Computed values

crystal & space group & case & theory & remark & result \\
\hline
tetragonal Zr2Ti2CrN5 & I4mm & neutral missing titanium atom (site 1 of 2), 50-atom host supercell & r²SCAN & not the ground state; doubtful & total magnetization of the cell 13.11 Bohr magnetons \\
cubic AgBC4N4 & P-43m & copper-for-boron substitution, 1-in-4 replacement & EV93 & - & theoretical E_gap (HOMO-LUMO) 1.482 eV \\
SnGe2SiSe8 & P-4 & neutral Sn interstitial, 48-atom cell, from the pure elements & HSE & - & E_form 0.77 eV \\
CsBi2F7 & - & (100) film, about 7 Å thick (on the ordered crystal's own axes) & GGA-PBEsol & - & a-axis length 4.533 angstrom; b 11.84 angstrom; average distance from each atom to its closest neighbor 2.312 angstrom; vertical distance between the top and bottom atoms 6.478 angstrom \\